Computed values

crystal optics for second-harmonic generation (r²SCAN+rVV10's bands, shifted to HSE06's gap) run on silver(I) nitrate [R3m], wavelength: 800 finished: Poynting-vector walk-off ρ (optimal PM direction, λ = 800 nm) = 11.0 deg, Δn(800 nm) = 0.290, minimum phase-matchable second-harmonic wavelength λSH = 377 nm